compound	space group	system	theory	remark	result
Si₂Cl₆/freestanding 1L-MoS₂ with V_S in the top S plane at a concentration of 1 per 16 sites of that plane	-	molecular adsorption, coverage 0.72 nm⁻²	r2SCAN+rVV10	-	net charge of the adsorbed species by Bader partitioning -0.02 e; adsorption-induced vacuum level shift -0.07 eV
Si(100)-(2×1):F with one F on each dimer atom	-	etch step (*Ge)2SiF2 + HF(g) → (*Ge)SiF3 + *GeH (HF breaking the Si-Ge back bond; once the site has reacted with 1 F2; Ge in place of two of the site's Si neighbours), 1.18 nm² surface cell	r2SCAN+rVV10	-	length of the newly formed Si-F bond in the product 1.59 Å; length of the newly formed Ge-H bond in the product 1.53 Å
4H-SiC	P6₃mc	point defect La_C, Wyckoff 2b site, 4-fold coordinated by Si, mean neighbour distance 1.88 Å	r2SCAN with HSE06 band edges	less sure for a partly filled d or f shell; a charge may not be stable; the host's gap may be too narrow; this method missed its lab check	charge-state transition level (+/2+) referenced to the VBM 1.78 eV; charge-state transition level (+/2+) under the CBM 1.35 eV; charge-state transition level (0/+) referenced to the VBM 2.00 eV; charge-state transition level (0/+) under the CBM 1.14 eV
Ba-site-substituted BaTiO₃ in the perovskite structure (5 Ca per 8 f.u.)	-	one quasi-random cell, stress-free, space group Pmm2	r2SCAN+rVV10	not checked against measurements	average Ba bond length 2.789 Å; minimum Ba bond distance d_min 2.626 Å; Ba effective coordination number 11.1; maximum displacement d_max of Ba from its ideal site 0.12 Å; average Ca bond length 2.549 Å; minimum Ca bond distance d_min 2.375 Å
unsupported w-AlN(0001) film (P6_3mc, 6 cation layers)	-	2×2 lateral cell of 33 Å², positive face decorated with NH₂⁻ and negative face with H⁺, 2 per face per cell	r2SCAN+rVV10	not checked against measurements; unsure, as the film's gap is nearly or fully closed in r2SCAN+rVV10; includes the effect of the field from its faces' net charge	slab energy in excess of the bulk crystal and free NH₃ at 0 K, divided by the total area of both surfaces 1.439 J/m2; E_rel (refs. bulk P63mc WZ and free NH₃, 0 K) 249.5 meV per cation; energy of reaction of the pristine film with NH₃, per charge pair formed on its faces (negative if exothermic) -5.332 eV
slab model of the monoclinic HfO₂ (111) surface (P21/c, free-standing, 5 cation layers)	-	ε_xx = ε_yy = -3%, clean slab	r2SCAN+rVV10	not checked against measurements	⟨d_M–O⟩ for surface μ_2-O 1.99 Å; Bader partial charge averaged over surface oxygen atoms bridging 2 cations -1.27 e; ⟨d_M–O⟩ for surface μ_3-O 2.12 Å; Bader partial charge averaged over surface oxygen atoms bridging 3 cations -1.33 e; ⟨d_M–O⟩ for surface μ_4-O 2.18 Å; Bader partial charge averaged over surface oxygen atoms bridging 4 cations -1.34 e
bare (110) face of RuAl	-	surface Ru atom (bonded to H, 6 Al and 4 Ru, and to Si of the adsorbate; 0.1 Å above the adsorbate-free surface's top heavy atom; one of 2 alike) beside reacted SiH3Cl (split into SiH (on Ru), 2 × H (on Ru) and Cl (on Al and Ru)), θ = 1.00 nm⁻²	RPBE ΔSCF on r2SCAN+rVV10 geometries	its lab check passed, but had no case like this; its calibration, in a metal, may not carry over; other products may be lower	ruthenium 3d5/2 electron binding energy below the Fermi level after calibration against a single experimental peak 279.07 eV
α-cristobalite SiO₂(101) surface with 4.9 single silanol groups per nm²	-	Al atom (bonded to F and 2 C, and to O of the surface) of intact adsorbed AlMe2F, θ = 0.61 nm⁻²	r2SCAN on r2SCAN+rVV10 geometries	-	net Bader charge of the aluminum atom in the ground state 2.36 e; QTAIM charge of Al in the presence of the core hole, including the hole's charge 2.57 e; adsorbate Bader electron gain in the core-hole state (overstates charge transfer) 0.13
interstitial O₂ molecule in amorphous In-Ga-Zn oxide (In:Ga:Zn = 2:1:2)	-	void-adjacent site whose q = 0 configuration is triplet O₂ bound end-on to Zn, O–Zn = 2.32 Å, distal O not metal-bound	HSE06 (relaxed in HSE06)	a learned potential made the glass; not checked against measurements, and a related check on crystals missed; one site in one model	charge-state transition level (2−/0) under the CBM 0.66 eV
gaseous NbCl5⁺	-	doublet, cation of: niobium pentachloride	ωB97X-D3(BJ)	-	zero-point vibrational energy (ZPVE) 0.191 eV; highest harmonic frequency 516 cm^-1
reaction Ir(MeCp)(cod)* + O* → Ir(MeCp)* + cyclo[CH(O)CH2CH2CHCHCH2CH2CH]* on Ir(111)	-	cod: 1,5-cyclooctadiene	harmonic transition-state theory on RPBE//rev-vdW-DF2	the path may rise further; only an estimate, as no saddle converged	log10 of the forward rate constant in s⁻¹ at 200 °C, per site at unit coverages -8.5; log10 of the forward rate constant in s⁻¹ at 300 °C, per site at unit coverages -4.7; log10 of the forward rate constant in s⁻¹ at 400 °C, per site at unit coverages -1.9; base-10 logarithm of the per-site reverse rate constant in s⁻¹ at 300 °C and unit coverages -12.4
InGaZnO4	P2/m	S on O's site, Ga and Zn ordered in rows, charge 0, on the O site with 1 Ga at 1.94 Å and 3 In at 2.21 to 2.23 Å	r²SCAN	such values missed their lab check, which had only other elements	Ga 2p E_B(defective) − E_B(pristine) in the initial-state picture for an atom 2.2 Å from the defect centre 0.25 eV; In 3d ΔBE (initial state, defective minus perfect crystal, 3-atom average at 2.5 Å from the defect center) 0.12 eV
the gas-phase reaction Al(CH3)3 + HOSiH2OSiH2OH → Al(OSiH2OSiH2OH)(CH3)2 + CH4	-	second reactant: a molecular model of a pair of neighbouring silanols; surface modeled: silica	ωB97X-D3(BJ)	the new group bends back onto the metal, which a surface may not allow	ΔS of reaction at 1 bar and 298 K -64.1 J/(mol K); zero-point vibrational energy contribution to the heat of reaction 6.3 kJ/mol
Li₂PdIn	F4̄3m	-	r2SCAN+SOC	not checked against measurements	e-ph coupling constant 0.395; transport lambda from the Eliashberg transport spectral function, 2∫α²_trF(ω)/ω dω 0.404; logarithmic average phonon frequency ω_log 11.7 meV
MoCl5 adsorbed on bare cubic TaN(100), distorted	-	coverage 0.65 per nm², intact	rev-vdW-DF2	the thin slab distorts; the surface is metastable, as it has a lower form	length of the shortest adsorbate-to-surface Mo-Ta bond 2.75 Å
clean (110) surface of molybdenum	-	C atom (bonded to 3 H and C) of intact adsorbed BuOH, θ = 0.89 nm⁻²	r2SCAN on r2SCAN+rVV10 geometries	-	net Bader charge of the carbon atom in the ground state 0.04 e
a-Si₃N₄ surface bearing 4.3 NH₂ groups and 4.3 NH groups per nm²	-	reaction N-H* + Si3H8 → N-SiH(SiH3)2* + H2, 1.16 nm² supercell, gas pressure 10 Pa	transition-state theory on ωB97M-V//r2SCAN+rVV10	r2SCAN+rVV10 missed its lab check on sticking probabilities; a higher saddle may lie on the way; a lower path may exist; its edge-sharing tetrahedra may be unusually reactive; one patch of a glass that a learned potential made; the slab has a lower form; with estimated vibrations	log10 of the net rate per site in s⁻¹ at 150 °C, ignoring competing reactions -12.9; log10 of the net rate per site in s⁻¹ at 250 °C, ignoring competing reactions -10.8; log10 of the net rate per site in s⁻¹ at 350 °C, ignoring competing reactions -9.4; log10 of the net rate per site in s⁻¹ at 450 °C, ignoring competing reactions -8.3
the reaction AlClI* → AlI* + Cl* on Al/Ir-terminated IrAl(110)	-	-	harmonic transition-state theory on RPBE//rev-vdW-DF2	-	log10 of the forward rate constant in s⁻¹ at 200 °C 3.4; log10 of the forward rate constant in s⁻¹ at 300 °C 4.9; log10 of the forward rate constant in s⁻¹ at 400 °C 6.0; base-10 logarithm of the per-site reverse rate constant in s⁻¹ at 300 °C and unit coverages 7.6
Si–O bond scission in aqueous SiF₃-OSi(OH)₃, a molecular model of SiO₂, by H2O with the aid of H₂SO₄	-	3 additional explicit water molecules, 1 M preassociated etchant, associative pathway	ωB97M-V/SMD//B3LYP-D4	this method missed its lab check	electronic energy of the exit-channel complex relative to the separated-reactant asymptote -32.1 kJ/mol
initially bare TiN(100), then modified (added F: 5.6 per nm²)	-	recoil ejection of TiF from the surface, kick along the outward normal to the group TiF as a whole, which has 5 Ti-N bonds to the surface and whose Ti lies 1.79 Å below the highest atom, 0.71 nm² cell at 0 K, one trajectory after a recoil of 8.993 eV	r2SCAN molecular dynamics	-	backward pull on the TiF unit 10.15 fs into the trajectory 2.76 eV/Å; backward pull on the TiF unit 21.66 fs into the trajectory 4.40 eV/Å; backward pull on the TiF unit 34.67 fs into the trajectory 3.96 eV/Å; backward pull on the TiF unit 50.7 fs into the trajectory 2.35 eV/Å; backward pull on the TiF unit 70.35 fs into the trajectory 0.87 eV/Å; backward pull on the TiF unit 95.61 fs into the trajectory 0.67 eV/Å
Zn vacancy at the 180° domain wall on (213̄0) in wurtzite ZnO	-	IDB* model, kink interval 2½ cells, step mechanism: kink motion, charge: -2, wall area per defect: 89 Å²	PBEsol on r2SCAN+rVV10 geometries	not checked against measurements	clean-wall barrier for an equal wall area 0.482 eV
bare Ru(0001)	-	reaction APTES → C9H22NO3Si* + H* (by C-H scission; APTES = (3-aminopropyl)triethoxysilane), 1.01 nm² cell	RPBE//r2SCAN+rVV10	not checked against measurements	reaction energy to the adsorbed products relative to the separated reactants (annealed surface) 0.43 eV
the gas-phase dissociation Si(iBu)Cl3⁻ → SiCl3 + iBu⁻	-	-	ωB97M-V//ωB97X-D3(BJ)	not checked against measurements	E_diss at 0 K 4.18 eV
Cl-terminated Si₀.₅Ge₀.₅(100)-(2×1) (one Cl per dimer atom)	-	reaction BCl3 → BCl2* + Cl* (with further changes of bonds, opening one of the surface's Si-Ge bonds), 1.22 nm² supercell	rev-vdW-DF2//r2SCAN+rVV10	not checked against measurements; one random arrangement of the alloy; other bonds change too	energy change of reaction from isolated reactants to adsorbed products 0.83 eV